Computed values

PBE0 run on In2Al3P5 (I-4m2) finished: average volume per atom = 22.4 Å³ per atom
DFT-r2SCAN run on In₂Al₃As₃Bi₂ (#44) finished: average volume per atom = 28.5 Å³ per atom